Calculated properties

We ran HISS+SOC on cubic Rh2AgGe in Fm-3m, No. 225 and found that its DOS within ~0.4 eV of EF is 0.307 states/eV per atom.